compound & space group & method & pressure derivative of the band gap [meV/GPa] & theoretical dE_g/d ln V [eV] & theoretical volume deformation potential of the minimum direct band gap [eV] & bulk modulus of elasticity [GPa] \\
\hline
WP4O13 & P-1 & r²SCAN+rVV10 & -27.3 & 0.63 & 0.61 & 22.9 \\